DFT results

At the MACE-MPA-0 (machine-learned potential) level, PdCo2Ge2 (space group P4/mbm) shows a softest optical mode frequency at q = 0 (negative if unstable) of 45.34 cm⁻¹. According to MACE-MPA-0 (machine-learned potential), InB4PSb4 (space group I-4) has a softest optical mode frequency at q = 0 (negative if unstable) of 65.44 cm⁻¹. According to HSE, Ba1 H4 Ti1 (space group R-3m) has a softest optical mode frequency at q = 0 (negative if unstable) of 92.73 cm⁻¹. At the SevenNet-0 (machine-learned potential) level, Al2 Li2 S6 Si1 (space group Cc) shows a softest optical mode frequency at q = 0 (negative if unstable) of 54.94 cm⁻¹.